At the ωB97M-V/SMD//B3LYP-D4 level, the Zn-O cleavage step in wet etching of In, Ga, Zn or Sn oxide (e.g. IGZO or ITO) with aqueous H3PO4 (cluster model Zn(OH)(H2O)2-OSn(OH)3) (3 further explicit waters, etchant at 1 mol/L, a path on which the metal first binds the new group) (remark: this method missed its lab check; the metal has fewer neighbors than in many solids, so may react far more easily than its film; the metal may hold too few waters; ωB97M-V's barriers on metals are below measured ones; forms with a further bridge, which can be much lower, were left out) shows a Gibbs energy of activation at 25 °C taken as the largest increase from the reactants or any preceding minimum of 16.6 kJ mol⁻¹ and a log10 of the reaction rate per bond in 1/s from the Eyring equation at 25 °C with 1 M etchant of 9.9.
At the rev-vdW-DF2 level, further Al atom added to Mo(110) with an existing Al coverage of 14.3 atoms nm⁻² (1.12 nm² cell) shows a q_ads (Bader) of 0.10 e, a ΔΦ_ads of -0.12 eV and a highest unscaled harmonic adsorbate frequency ω_max of 223 cm-1.
According to HSE06 on r²SCAN geometries, an O atom (bonded to 4 Zn at 1.89 to 2.02 Å) in amorphous In-Zn oxide (In:Zn = 1:3) (defect-free, quenched sample 6) (remark: such values missed their lab check; a learned potential made the glass) has an oxygen-17 quadrupolar coupling C_Q of -2.69 MHz.
According to r²SCAN+rVV10, polar Pca21 HfO2 containing 6.25 La atoms per 100 cation sites and 1.56 compensating vacancies per 100 O sites (dopants successively filling adjacent cation sheets normal to [001]) (stress-free, Hf30La2O63 cell, single domain, axis 1 the long one and 3 along the polarization as counted from fluorite) (remark: not checked against measurements) has an elastic stiffness C11 of 377 GPa, an elastic stiffness C22 of 384 GPa, an elastic stiffness C33 of 367 GPa, an elastic stiffness C23 of 126 GPa, an elastic stiffness C13 of 108 GPa and an elastic stiffness C12 of 149 GPa.
According to harmonic transition-state theory on optB88-vdW//rev-vdW-DF2, the reaction N2H4* → 2 NH2* on Ru(0001) precovered with 5.9 O per nm² (1.02 nm² cell) (remark: the same calculation in rev-vdW-DF2 missed its lab check on clean surfaces' barriers; any barrier to entering the layer is left out) has a log10 γ (reaction probability per gas-phase collision with the surface, no blocking by the layer, 300 °C) of 0.0.
According to harmonic transition-state theory on RPBE//rev-vdW-DF2, the reaction Sc(N(CH3)2)* + H* → Sc* + HN(CH3)2* on Sc/Si-terminated ScSi(010) (axes c < a < b) (remark: the saddle is only one stage's, and another may be higher; DFT didn't follow the whole path) has a common logarithm of the rate constant of the forward reaction in s⁻¹ per site, at 200 °C and unit coverages of -6.5, a common logarithm of the rate constant of the forward reaction in s⁻¹ per site, at 300 °C and unit coverages of -3.1, a common logarithm of the rate constant of the forward reaction in s⁻¹ per site, at 400 °C and unit coverages of -0.7 and a lg(k_rev/s⁻¹) at 300 °C, site-normalised, unit coverages of 8.1.
At the r²SCAN ΔSCF on r²SCAN+rVV10 geometries level, an O atom (in C11H10Co2O5; bonded to C; one of 5 alike) of the adsorbed product of the step CCTBA → CO* + C11H10Co2O5* (CCTBA dissociates at its Co-C bond) on bare (0001) surface of α-Al2O3 (coverage 0.73 per nm²) (remark: its lab check passed, but had no case like this; the product may have lower forms; less sure, as electrons probably drifted into a level that the hole pulls down) shows an O 1s BE (vs. E_vac of the adsorbate-free surface, one-point calibration to experiment) of 538.28 eV, a XPS chemical shift of O 1s from the substrate component of 2.95 eV and a core-hole screening contribution to the O 1s BE shift relative to the substrate signal of -0.24 eV.
At the PBEsol ΔSCF on r²SCAN+rVV10 geometries level, a C atom (in C6H14N; bonded to 3 H and C; one of 4 alike) of the adsorbed product of the step SiH3* → SiH2* + H* (earlier: SiH3(NiPr2) dissociates at its bond to NiPr2) on bare anatase-phase TiO2 (101) substrate (coverage 0.86 per nm²) (remark: its lab check passed, but had no case like this; the product may have lower forms) shows a C 1s BE (vs. E_vac of the adsorbate-free surface, one-point calibration to experiment) of 289.63 eV.
According to r²SCAN+rVV10, F-covered Au(111) at a coverage of 20.6 F atoms/nm², starting from the clean surface (0.87 nm² cell) (remark: a rebuilt layer, which a real surface needn't reach; from a provisional projection) has a ⟨ICOHP⟩ of intact Au–Au back bonds, before modification, surface Au sites taking up 1 added F of -0.66 eV and a mean ICOHP of the intact Au–Au back bonds after modification, for surface Au bonded to 1 added F of -0.73 eV.
At the r²SCAN + T-matrix and Boltzmann transport level, gold on the gallium site in wurtzite gallium nitride (space group P63mc) (charge -2, no free-carrier scattering, 1e20 defects/cm³, averaged over directions) (remark: this method missed its lab check on dopants that give free carriers; the defect's scattering is probably a little low) shows a reduction in lattice thermal conductivity at room temperature of 71 % and a defect-induced thermal resistivity at room temperature of 10 m K/kW.
According to PBEsol, Ta migration in bulk Rh (remark: the same calculation in r2SCAN missed its lab check) has a sum of migration energy and any defect formation energy of 4.05 eV.
According to LC-ωPBE-D3(BJ)/SMD//B3LYP-D4, the aqueous cleavage of the Si-Si bond of SiH3-SiH3 (a cluster model of silicon) by HF (6 further explicit waters, etchant at 1 mol/L, associative path) (remark: this method missed its lab check; the change with temperature is unreliable) has a log10 of the reaction rate per bond in 1/s from the Eyring equation at 80 °C with 1 M etchant of -4.7.
According to r²SCAN, iron on the hafnium site in zircon-type hafnium silicate (in its lowest form at each charge) (remark: the spin is unsure; the supercell may bias an open shell's anisotropy; not checked against measurements) has a formation energy sensitivity to equibiaxial tensile strain in the (001) plane for the defect with charge 0, ∂E_form/∂ε of 90 meV/%, a minimum ∂E_form/∂ε over orientations, uniaxial tension along [100] with lateral relaxation, charge state 0 of 43 meV/% and a strain derivative of the defect formation energy for uniaxial stress along [100] (tensile strain positive), charge state 0, maximum over defect orientations of 43 meV/%.
According to HSE06-D3(BJ)//r²SCAN+rVV10, the ligand transfer F* + Sn(acac)2 → acac* + SnF(acac), which hands acac to a top Ca atom (originally bonded to 7 F) on (111) facet of CaF2 (1.52 nm² cell) (remark: not checked against measurements) has an adsorption energy of the unreacted molecule (negative = exothermic) of -1.25 eV, a ΔE_rxn (separated reactants → separated products) of 0.10 eV, a reaction energy to the adsorbed products, referenced to the separated reactants, excluding desorption of -1.31 eV and an E_des of the gaseous product of 1.41 eV.
According to HSE06 on r²SCAN geometries, an O atom (bonded to 1 In and 2 Ga at 1.87 to 2.15 Å) in amorphous In-Ga-Zn oxide (In:Ga:Zn = 1:4:1) (defect-free, quenched sample 5) (remark: such values missed their lab check; a learned potential made the glass) has an oxygen-17 quadrupolar coupling C_Q of 3.36 MHz.
According to ωB97M-V/SMD//B3LYP-D4, the first transition state in the aqueous cleavage of the Ge-Ge bond of GeH2(OH)-GeH3 (a cluster model of germanium) by HF2⁻ with NH4⁺ (3 further explicit waters, etchant at 1 mol/L, its parts already together, direct path with no adduct; at this point: Ge-F forms, Ge-Ge breaks and 2 H transfers) has a Wiberg index of the scissile Ge–Ge bond to the leaving group of 0.06, an IAO charge on the central Ge atom of 1.23 e, an IAO charge q(Ge) of the leaving atom of -0.40 e and a Wiberg bond index of the forming Ge–F bond of 0.59.
According to r²SCAN+rVV10, the band of the C-C stretch of CH bonded to two C and Ru (mixed with the bend of CH bonded to two C and Ru; the 4th highest in wavenumber of 4 such; one mode per cell) at the reacting site after the step Ru(EtCp)2 → C14H17Ru* + H* (Ru(EtCp)2 dissociates at a C-H bond of an ethyl's CH3) on Ir(111), with a quarter layer of O in fcc hollows (2×2) (1.0 nm² cell) (remark: such values missed their lab check in r2SCAN+rVV10; the product may have lower forms) has a harmonic frequency of 1061 cm-1.
According to ωB97X-D3(BJ), the gas-phase reaction Sn(CH3)4 + CH3CH2OH → Sn(CH3CH2O)(CH3)3 + CH4 has a Sn-O distance (new bond, first product) of 1.98 angstrom, a Mayer bond order of the first product's new tin–oxygen bond of 0.82, a Hirshfeld stockholder charge on the first product's tin atom of 0.58 e, a H-C bond length in the second product (bond formed by the reaction) of 1.10 angstrom and a MBO(H–C) for the new bond in the second product of 1.00.
According to r²SCAN, a Ga atom (bonded to 4 O; to 5 O without the defect; 2.49 Å from the defect) at an O vacancy (charge +2; the missing O was bonded to 4 Ga; nearest metals Ga at 2.0 Å, Ga at 2.1 Å, Ga at 2.5 Å, Ga at 2.7 Å and Ga at 3.1 Å) in amorphous form of Ga2O3 (remark: such values missed their lab check; a learned potential made the glass) has a NQCC C_Q for Ga-71 of 14.0 MHz and a quadrupolar asymmetry of 0.12.
At the r²SCAN on PBEsol geometries level, randomly distributed Ru_Al substitutional defects in RuAl (ruthenium aluminide) (space group Pm-3m) (6.1 per 100 lattice sites, or 12% of the Al sites, begun with parallel moments) (remark: some moments ended antiparallel, which may not be the lowest order; this functional tends to overestimate metals' moments) shows an average local moment magnitude of 0.10 Bohr magnetons and a maximum magnitude of the on-site magnetic moment of 1.55 Bohr magnetons.
According to r²SCAN on HSE06 geometries, a defect pair of tungsten on the hafnium site and calcium on the hafnium site in monoclinic hafnium oxide (charge +1, spin 1/2, about C1 symmetry, nucleus: Ca with 7 O at 2.22 to 2.43 Å, part of the defect, 2.27 Å from the atom with the most spin) (remark: this charge is never the stable one) has a ⁴³Ca nuclear quadrupole coupling constant of -1.74 MHz and an atomic spin population (Voronoi partitioning) of -0.001 electrons.
At the optB88-vdW//rev-vdW-DF2 level, the reaction Co(Me-amd)2* + H* → Co(Me-amd)* + HMe-amd* on Co(0001) (HMe-amd: N,N'-dimethylacetamidine, Me-amd: N,N'-dimethylacetamidinate) (remark: this method puts whole depositions too far uphill) shows a surface reaction energy ΔE, each adsorbate in its own cell of 0.50 eV.
According to HISS, a defect pair of hydrogen in an interstitial position and nitrogen on the oxygen site in bixbyite indium oxide (space group Ia-3) (net spin 1 μB at charge +1 and 0 μB at charge 0, in a metastable form at charge +1) (remark: one charge is never the lowest (negative U); the host also self-traps holes; such barriers missed their lab check, and real ones can be far lower) has a classical barrier for hole capture at charge state 0 (configuration-coordinate diagram) of 0.03 eV and an activation barrier for capture of a hole at charge 0, Marcus model of 0.01 eV.
At the LAK on r²SCAN geometries level, an O atom (bonded to 2 In and 2 Ga; 3.71 Å from the defect) at an O vacancy holding one H (charge +1; as H on metal; the missing O was bonded to 1 In, 1 Ga and 1 Zn; nearest metals Ga at 1.7 Å, In at 2.0 Å, Zn at 3.2 Å, Ga at 3.2 Å and In at 3.7 Å) in amorphous In-Ga-Zn-O (In:Ga:Zn = 3:2:1) (remark: such values missed their lab check; a learned potential made the glass; includes a lasting rearrangement of the glass; the sign means little, as η is near 1) shows an oxygen-17 quadrupolar coupling C_Q of 2.17 MHz.
At the harmonic transition-state theory on RPBE//rev-vdW-DF2 level, the reaction CNH* → NH* + C* on Al-terminated NiAl(100) shows a log10 k_fwd (s⁻¹) at 200 °C of 2.7, a log10 k_fwd (s⁻¹) at 300 °C of 4.6, a log10 k_fwd (s⁻¹) at 400 °C of 5.9 and a lg(k_rev/s⁻¹) at 300 °C, site-normalised, unit coverages of -3.1.
At the rev-vdW-DF2//r²SCAN+rVV10 level, the reaction H2S(g) → SH* + H* (dissociative adsorption; SH goes to the In atom and H to the As atom) at two bonded surface atoms (bare In and bare As) on bare InAs(110) (1.57 nm² cell) (remark: not checked against measurements) shows a precursor-state adsorption energy before reaction (negative = bound) of -0.69 eV and an energy change on going from the separated reactants to the product of -0.68 eV.
At the r²SCAN+rVV10 level, a gain peak (mostly the antisymmetric C-H stretch of CH3 bonded to C; the 2nd highest in wavenumber of 3 such) in the infrared difference spectrum (after less before, reacting groups only, field normal to the surface, 20 cm-1 line width) of the step AsH2C(CH3)3(g) → AsHC(CH3)3* + H* (at two bonded surface atoms (bare Al and bare As)) on adsorbate-free AlAs(110) (1.4 nm² cell) (remark: not checked against measurements; the product may have lower forms) shows an IR band strength gained per cell, quoted for a single line with the same peak height of 12 km/mol.
At the r²SCAN+rVV10 level, the ligand transfer F* + AlCl(CH3)2 → Cl* + AlF(CH3)2, which hands Cl to a top La atom (originally bonded to 9 F; already with 2 Cl in place of as many F) on LaF3(0001) (1.33 nm² cell) (remark: this method missed its lab check on barriers; a higher saddle may lie on the way; a lower path may exist; the saddle may be that of another motion) shows an intrinsic activation energy (relative to the adsorbed reactant) of 0.61 eV, a transition state energy with respect to the separated reactants of -1.28 eV and a reverse barrier from the adsorbed products of 1.06 eV.
According to PBE0-D3(BJ)/SMD//B3LYP-D4 with 12 explicit outer waters, the conversion of [TiO(C3H2O4)(OH)2]²⁻ and C3H4O4 to [Ti(C3H2O4)2(OH)2]²⁻ and H2O in the aqueous phase (ligand, in any protonation state: malonate) (remark: not checked against measurements, and ωB97M-V/SMD's mean absolute error on binding constants is 2.5 log units) has a log_10 K (25 °C) of 9.7.
At the PBEsol on HSE06 geometries level, an O vacancy (charge +2; 2.0 Å into the amorphous SiO2 from the interface; nearest its centre are O at 1.4 Å, Si at 1.8 Å and Si at 2.3 Å) in a stack of SiO2/4H-SiC(11-20) interface (remark: atoms' shifts narrowly missed their lab check; one small model of the interface; atoms move off their sites) shows an initial-state O 1s BE with the defect minus that without it, for one atom 1.4 Å from the defect center of 1.92 eV, an initial-state Si 2p BE with the defect minus that without it, for one atom 1.8 Å from the defect center of 2.01 eV, an initial-state Si 2p BE with the defect minus that without it, for one atom 2.3 Å from the defect center of 2.38 eV, an initial-state O 1s BE with the defect minus that without it, for one atom 2.4 Å from the defect center of 1.99 eV, an initial-state C 1s BE with the defect minus that without it, for one atom 2.7 Å from the defect center of 1.92 eV and a mean initial-state O 1s core-level shift (CLS) in binding energy due to the defect for 2 atoms at 2.8 Å from its centre of 1.63 eV.
At the binary-encounter-Bethe (BEB) theory on G0W0 levels//ωB97X-D3(BJ) level, gaseous Hf(NMe2)2(OEt) (name: bis(dimethylamido)(ethoxo)hafnium) (remark: not checked against measurements) shows a ⟨σ_ion v⟩ for Maxwellian electrons at kT_e = 2 eV of 2.5e-15 m³/s, a ⟨σ_ion v⟩ for Maxwellian electrons at kT_e = 3 eV of 1.2e-14 m³/s, a ⟨σ_ion v⟩ for Maxwellian electrons at kT_e = 5 eV of 5.5e-14 m³/s and a ⟨σ_ion v⟩ for Maxwellian electrons at kT_e = 10 eV of 2.4e-13 m³/s.
According to r²SCAN+rVV10, the reaction Si-O + H2S → Si-SH + H-O of one molecule with one Si-O bond in F-doped silicon oxide (SiOF) with 7 at.% F (amorphous Si36F8O68 model) (at one 1.63 Å bond picked for a low product, with the attacked Si bonded to 4 O, and the leaving O to 2 Si at an angle of 128° to the bond, with the molecule beside it, before it reacts) (remark: the glass is a bond-switching model) has a partial charge of the attacked silicon from Bader analysis of 3.27 e, a net Bader charge on the departing O of -1.63 e, a Bader charge on the S atom of the molecule of 0.06 e and a Bader effective charge of the H atom that undergoes transfer of -0.02 e.